- c-boron nitride, compare: structure: DFT-PBEsol GGA-PBEsol bandgap Eg 4.30 eV; vs lab value: band gap = 6.4 eV (cubic)
- Pt3AlO2 (R-3m): DFT-r2SCAN (remark: the magnetic order is undecided) net spin moment 0.1 μB/atom